Computed values

## SnTa2O6 in P2/c
DFT-r2SCAN results
E_f: -2.48 eV/atom

## MgTi2N3 in P-3m1
DFT-r2SCAN results
E_f: -1.70 eV/atom

## triclinic B4 Ge1 O14 Si1 Sr4 in P1, #1
DFT-r2SCAN results
E_f: -2.89 eV/atom

## rhombohedral F6 Li3 Tl1 in R3, #146
r²SCAN+rVV10 results
E_f: -2.73 eV/atom

## monoclinic Br4 Cl2 Ge1 Hf1 in Cm, #8
DFT-r2SCAN results
E_f: -1.35 eV/atom

## trigonal B3 Be1 S1 Sc3 in P3m1, #156
DFT-r2SCAN results
E_f: -0.97 eV/atom

## Cu2Ti2GeO8 in C2/m
r²SCAN+U results
E_f: -2.14 eV/atom

## Ti4VCN4 in R3m
DFT-r2SCAN results
E_f: -1.64 eV/atom